Compound; Symmetry; System; Theory; Remark; Result
OI2; I41/amd; -; HSE06+D3(BJ); -; atomic volume 27.8 Å³ per atom
rock salt NbC; -; +1.8% shear, axes [110] and [001]; LDA (VWN); -; "near-Fermi-level density of states (DOS, window half-width ≈ 0.2 eV) 0.371 states/eV per atom; average Fermi velocity 7.937 10⁵ m/s"
NbTa2C3; C2/m; -; DFT (r2SCAN); -; "length of lattice vector a 5.473 Å; cell parameter along the b axis 9.485 Å; unit cell dimension c 3.160 Å; D_calc 12.18 g cm⁻³; average nearest-neighbor distance ⟨d_NN⟩ 2.227 Å; average distance d_avg from Nb to the 6 nearest atoms 2.248 Å"
ordered W₀.₅Mo₀.₅Ru; Pmmm, no. 47; keeping the WMoPt₂ lattice; hybrid DFT (HSE06); -; "near-Fermi-level density of states (DOS, window half-width ≈ 0.2 eV) 0.798 states/eV per atom; average Fermi velocity 6.703 10⁵ m/s"
MgRuIrGa; F-43m, no. 216; keeping the MgRuIrSn lattice; DFT (r2SCAN); -; "λ_ep 0.769; electronic mean free path ℓ at 300 K 3.372 nm"
anti-Ruddlesden–Popper Ca₄Bi₂O; -; -; r2SCAN+rVV10; -; calculated E_g 1.15 eV
SrSnO₂; Pmmn, no. 59; -; DFT (r2SCAN); -; atomic volume 21.2 Å³ per atom
VCrO₂; R-3m, no. 166; -; PBEsol+SOC; not the ground state; calculated E_g 0.00 eV
B4 MgSe; -; +1.5% [1-100] uniaxial strain; DFT (PBEsol); -; minimum optical phonon frequency ω_min at the Γ point (imaginary modes negative) 54.17 1/cm
Fe₂Co₃Mn; P4mm, no. 99; -; SevenNet-0 (machine-learned potential); -; bulk modulus B 164 GPa
antifluorite Li₂O; -; +0.8% [110] uniaxial strain; PET-OMAD-S (machine-learned potential); -; "κ_l,avg (300 K) 18.02 W m-1 K-1; mean κ_lat of the monoisotopic crystal at T = 300 K 18.51 W m-1 K-1"
cubic Cu₃N; -; (110) in-plane biaxial strain of +2.4%; PBEsol+U; -; "strain energy 7.464 meV/atom; average in-plane normal stress (+ tensile, − compressive) 3.521 GPa"
Ti₄Ga₂CN; P-3m1, no. 164; -; optB88-vdW; doubtful: it includes the strain energy of another functional's geometry; enthalpy of formation -1.09 eV atom⁻¹
PbGeTe₄; I422, no. 97; -; PET-MAD-S 1.6 (machine-learned potential); -; atomic volume 31.2 Å³ per atom
YNi₂GeP; I4mm, no. 107; -; DFT (PBEsol); without LO-TO splitting; highest phonon wavenumber at q = 0 (without LO–TO splitting) 344 1/cm
WCu₂Ag; P4/mmm, no. 123; -; DFT (PBEsol); -; "near-Fermi-level density of states (DOS, window half-width ≈ 0.2 eV) 0.552 states/eV per atom; average Fermi velocity 4.898 10⁵ m/s; VRH shear modulus G 63.07 GPa; Hill Young's modulus E_H 169.8 GPa; elastic stiffness coefficient c11 316.5 GPa; elastic stiffness coefficient c12 120.5 GPa"